glassy Na<sub>2</sub>Si<sub>2</sub>O<sub>5</sub>, reaction Si-O + H2O → Si-OH + H-O of one molecule with one Si-O bond, for one 1.57 Å Si–O bond chosen for a low-energy transition state, attacked Si bonded to 4 O, leaving O bonded to 1 Si and 3 Na at 92°, 100° and 147° to that bond by PBE0-D3(BJ) on r2SCAN+rVV10 geometries (remark: barely checked against measurements; a learned potential made the glass; other bonds change too; probably about 0.2 eV too low, to judge by coupled cluster on molecules; the search is unsure in glasses with a metal; the attacked bond doesn't fully break) → E<sub>TS</sub> (vs. free gas + empty glass) 0.08 eV
SiHCl<sub>3</sub>(ads) on TiN(111) with oxygen termination (1 ML, next nitrogen sites) and an H:O ratio of 1:3 in the terminating layer, H being bound to O, undissociated, 1.08 molecules/nm² by vdW-DF2 (remark: not checked against measurements; an idealized termination) → adsorption energy (negative if bound) -0.48 eV
amorphous phase of InGaZnO<sub>4</sub> (270 K/ps quench), O atom (bonded to 3 In at 2.07 to 2.14 Å), no defects, quench #2 by r2SCAN with semicore states (remark: such values missed their lab check; a learned potential made the glass) → ¹⁷O quadrupolar coupling constant C_Q 5.45 MHz
SiGe (F-43m) with Ga on 0.926% of the Ge sites (2.2×10²⁰ cm⁻³), ordered alloy, periodic array of neutral dopants, at the undoped r2SCAN lattice, no spin-orbit coupling by LAK on r2SCAN geometries (remark: not checked against measurements) → energy difference between the valence band edge and the Fermi level (E<sub>v</sub> − E<sub>F</sub>) 0.129 eV, E<sub>C</sub> − E<sub>F</sub> 1.215 eV
atomic F adsorbed on a free sheet of graphene, 0.77/nm² coverage by RPBE-D3//r2SCAN+rVV10 (remark: not checked against measurements) → adsorption energy (negative if bound) -1.53 eV, ΔE<sub>ads</sub> relative to ½ F<sub>2</sub>(g) -0.55 eV
gaseous TiCl(OMe), name: chloro(methoxo)titanium by ωB97M-V without VV10//ωB97X-D3(BJ) → electric dipole moment 3.41 D
amorphous SiO<sub>2</sub> surface bearing 4.1 OH groups per nm², reaction Mo(CO)6 → Mo(CO)5* + CO at a full inhibitor layer of butanoic acid (bound by nPrCOOH + OH* → C4H7O2* + H2O; 3.4 per nm²), less one molecule per cell,, supercell area of 1.45 nm² by r2SCAN+rVV10 (remark: not checked against measurements; one patch of a glass that a learned potential made; the slab has a lower form) → TS energy relative to separated reactants 0.60 eV, ΔE‡ (from the adsorbed state) 1.30 eV, change in transition-state energy on inhibition, inhibited minus uninhibited, most favourable site on each surface 0.23 eV, reaction energy from the separated reactants to the adsorbed products 0.05 eV, overall energy change of reaction from isolated reactants to isolated products 0.19 eV
tetragonal Hf<sub>0.75</sub>Zr<sub>0.25</sub>O<sub>2</sub> (P42/nmc), no applied stress, one SQS realization with cell contents Hf<sub>24</sub>Zr<sub>8</sub>O<sub>64</sub> by r2SCAN+rVV10 → Bader charge of Hf (average) 2.74 e, Bader charge of Zr (average) 2.70 e, Bader charge of O (average) -1.36 e
amorphous SiOₓ with x = 1.75 (modelled as Si40O70), one H2O molecule by transition-state theory on r2SCAN on r2SCAN+rVV10 geometries (remark: not checked against measurements; the glass is a bond-switching model; uncertain by an order of magnitude or more; a real film may be far more permeable) → common logarithm of the infinite-dilution permeability in mol m⁻¹ s⁻¹ Pa⁻¹ at T = 200 °C (median of 5 supercells) -21.4, common logarithm of the infinite-dilution permeability in mol m⁻¹ s⁻¹ Pa⁻¹ at T = 400 °C (median of 5 supercells) -19.6, common logarithm of the infinite-dilution permeability in mol m⁻¹ s⁻¹ Pa⁻¹ at T = 900 °C (median of 5 supercells) -17.6
amorphous Al<sub>2</sub>O<sub>3</sub> surface bearing 7.2 OH groups per nm², reaction O-H* + PH2(tBu) → O-PH2* + isobutane (PH2(tBu) = (tert-butyl)phosphine), lateral cell area 1.11 nm², under 10 Pa of gas by transition-state theory on HSE06-D3(BJ)//r2SCAN+rVV10 (remark: r2SCAN+rVV10 missed its lab check on sticking probabilities; one patch of a glass that a learned potential made; other bonds change too; the slab has a lower form; with estimated vibrations) → log10 of the rate constant from the adsorbed state in s⁻¹ at 250 °C -15.1
gaseous Ti(OMe)3, name: trimethoxotitanium by ωB97X-D3(BJ) → zero-point energy 3.392 eV
beta-carborundum, Pb at the C position, neutral charge state by HSE06 → isotropic on-site force constant of Pb 26.1 eV/Å²
cubic germanium (space group Fd-3m), struck Ge lattice atom, individual trajectory, 144-atom cell, T = 0 K, struck atom bound to 4 Ge atoms and given 9.95 eV of kinetic energy, directed about 3° from [-1-1-1] and 69° from the direction of a bonding partner, Ge atom 4.2 Å forward along the recoil axis at a lateral offset of 2.1 Å by RPBE on r2SCAN geometries (remark: not checked against measurements) → E<sub>stored</sub> (relaxed defect configuration) 4.45 eV
the gas-phase reaction B(OiPr)3 + H2S → B(OiPr)2(SH) + iPrOH by ωB97M(2)//PBE0-D3(BJ) (remark: not checked against measurements) → reaction enthalpy at 298 K 69.4 kJ/mol
wurtzite AlN (space group P63mc), Ge on N's site, charge +2, spin 3/2, about C3v symmetry, nucleus: Al with 4 N at 1.86 to 2.11 Å, 1 Ge at 2.44 Å and 3 Al at 2.61 Å, 2.44 Å from the atom with the most spin by DD-PBE0 on HSE06 geometries → ²⁷Al nuclear quadrupole coupling constant (NQCC) 13.1 MHz, integrated spin magnetization in the atom's Voronoi volume 0.074 electrons
bare Ir(111), reaction F* + SiF3* → SiF4 (ligand's removal by a reducing agent's fragment; following SiF4 → SiF3* + F*; the grafted Si is bonded to one Ir of the surface), 1.02 nm² cell by rev-vdW-DF2//r2SCAN+rVV10 (remark: not checked against measurements) → ΔE to the non-interacting products (reaction energy) -0.45 eV, reaction energy ΔE before by-product desorption, products adsorbed -0.64 eV, desorption energy E<sub>des</sub> (gaseous product) 0.19 eV
(102) twin boundary of C54-structured TiSi<sub>2</sub>, with c the longest axis and a the shortest by PBEsol + Landauer transport (remark: the same calculation in r2SCAN missed its lab check on pure metals' clean boundaries) → resistance-area product 1.69 fΩ m², average reflection probability R 50.8 %, Landauer conductance per unit area 0.2996 ×10¹⁵ S/m²
gaseous AlHCl2⁻, doublet, anion of: dichlorohydridoaluminium by ωB97X-D3(BJ) → Al–H interatomic distance 1.618 angstrom, r(Al-Cl) (center to ligand) 2.214 angstrom, angle subtended at Al by two Cl atoms 107 deg, ∠Cl–Al–H 108 deg
the reaction Cu(CH3)* → Cu* + CH3* on Al-terminated θ-CuAl2(001) by harmonic transition-state theory on r2SCAN+rVV10//rev-vdW-DF2 (remark: the same calculation in rev-vdW-DF2 missed its lab check on barriers; the saddle has no imaginary mode on a rigid slab) → lg(k<sub>fwd</sub>/s⁻¹) at 200 °C 9.1, lg(k<sub>fwd</sub>/s⁻¹) at 300 °C 9.5, lg(k<sub>fwd</sub>/s⁻¹) at 400 °C 9.8
orthorhombic titanium monosilicide (space group Pnma), freestanding 0.65 nm (100) film, atomic layers: 8, termination: Ti on Si (both faces), unrelaxed first interlayer spacing: 0.86 Å, temperature: 300 K, current direction: [010] by PBEsol on rescaled r2SCAN geometries (remark: not checked against measurements; very sensitive to the Fermi level) → ballistic Landauer conductance per width 1.20 G₀/nm, ballistic conductance per unit area 0.144 ×10¹⁵ S/m², Sharvin conductance per unit area relative to the bulk value 0.548, CRTA conductivity divided by the bulk value at identical τ 0.336
ALD surface step H<sub>2</sub>* + Cl* → HCl* + H* on Mo(110) with 8.9 nm⁻² of preadsorbed Cl, A = 1.12 nm² by RPBE//rev-vdW-DF2 (remark: the layer rearranges into a higher form than its reference, and a lower one may exist; the barrier may be too high, as the path starts above the reactants' lowest state) → E<sub>a</sub> of the reverse step, with the products adsorbed apart as the reference 1.10 eV
atomic P adsorbed on Si-terminated CoSi2(111) by r2SCAN+rVV10//rev-vdW-DF2 (remark: the same calculation in rev-vdW-DF2 missed its lab check) → formation energy relative to PH<sub>3</sub>(g) and H<sub>2</sub>(g) -0.60 eV
clean W(110) surface, reaction [C3H7O]* + Hf(NMe2)4 → NMe2* + [C3H7O]Hf(NMe2)3 (Hf(NMe2)4 = tetrakis(dimethylamido)hafnium) at a full inhibitor layer of isopropanol (bound by iPrOH → C3H7O* + ½ H2; 4.0 per nm²), lateral cell area 1.48 nm², under 10 Pa of gas by transition-state theory on rev-vdW-DF2//r2SCAN+rVV10 (remark: not checked against measurements; a structure isn't fully relaxed; from a constrained structure, not a true saddle; includes a rearrangement of the surface; the final products' energy is unknown; the top may be a constrained point on the way into the layer; with estimated vibrations) → log10(net TOF / s⁻¹) at 150 °C, without competing reactions -28.6, log10(net TOF / s⁻¹) at 250 °C, without competing reactions -24.5, log10(net TOF / s⁻¹) at 350 °C, without competing reactions -21.6
rutile TiO<sub>2</sub>/HfO<sub>2</sub> (100) superlattice, period of 3 + 3 cation planes, relaxed to zero stress, P2, referred to the parent rutile axes by PBEsol (remark: not checked against measurements) → a 4.709 angstrom, cell length b 4.697 angstrom, lattice parameter c 3.123 angstrom, V/Z 34.54 Å³, maximum deviation of the cell angles from 90° 0.4 deg
gas-phase dissociative electron attachment e⁻ + SnMe3(acac) → SnMe2(acac) + CH3⁻, acac: acetylacetonato by ωB97M-V//ωB97X-D3(BJ) (remark: not checked against measurements) → thermodynamic threshold (T = 0 K) 2.79 eV
amorphous In-Ga mixed oxide with a molar In-to-Ga ratio of 3:1, O atom (bonded to 2 In and 1 Ga; 2.66 Å from the defect) at an O vacancy holding two H (charge +2; as one H on metal and a hydroxyl; the missing O was bonded to 2 In and 2 Ga; nearest metals Ga at 2.0 Å, In at 2.2 Å, Ga at 2.2 Å, In at 2.7 Å and Ga at 3.4 Å) by r2SCAN (remark: not checked against measurements; a learned potential made the glass; without the cell's charged background, about 0.2 eV higher per unit of positive charge; with the core hole its sign may differ) → O 1s BE shift (initial state only) vs. mean O BE of the defect-free film 0.06 eV, defect-induced initial-state shift in the O 1s binding energy of the same atom 0.23 eV
clean bixbyite In<sub>2</sub>O<sub>3</sub>(111), ligand transfer O* + TiF4 → O-TiF3* + F*, which hands F to a top In atom (originally bonded to 5 O), cell area 1.78 nm² by r2SCAN+rVV10 (remark: not checked against measurements) → adsorption energy before reaction (negative if bound) -1.96 eV
hydroxylated monoclinic HfO2(001), with 7.6 bridging OH per nm², after adsorbing 1.9 HF per nm², 1.05 nm² cell by r2SCAN+rVV10 → ΔV<sub>vac</sub> relative to the unmodified surface, referenced to the bulk-like potential in the slab interior -0.20 eV
vacuum-separated ZrO<sub>2</sub> (001) slab containing 6 cation planes and constructed from the non-centrosymmetric orthorhombic structure (space group Pca2_1), 1 by 2 cell, polar axis c, positive face takes up 3 OH⁻ and negative face an equal number of H⁺ per 53 Å² cell by r2SCAN+rVV10 (remark: not checked against measurements; includes the effect of the field from its faces' net charge) → surface excess energy per unit area relative to the parent crystal and gaseous H<sub>2</sub>O at 0 K, averaged over both sides 0.952 J/m², excess energy over the bulk monoclinic (P21/c) polymorph and free H<sub>2</sub>O molecules at 0 K 299.1 meV per cation
gas-phase dissociation ZnEt2 → ZnEt + C2H5 by ωB97M-V//ωB97X-D3(BJ) (remark: not checked against measurements) → bond dissociation energy at 0 K 2.81 eV
Be-substituted polar orthorhombic HfO<sub>2</sub> with Be on 3.12% of cation sites and 1.56% of the O sites vacant to compensate it, no applied stress, one SQS realization with cell contents Hf<sub>31</sub>BeO<sub>63</sub> by PBEsol (remark: not checked against measurements) → bulk modulus (Voigt–Reuss–Hill average) 204 GPa, G<sub>H</sub> 104 GPa
LaCl3(10-10), top La atom (originally bonded to 8 Cl) carrying 1 CO, 1.96 nm² cell by r2SCAN+rVV10 → La Bader charge 2.14 e, sum of the Bader charges of the ligands 0.01 e, Δz of the La atom (positive outward) 0.06 angstrom, shortest La–surface bond length 2.90 angstrom, no. of La-surface bonds left 8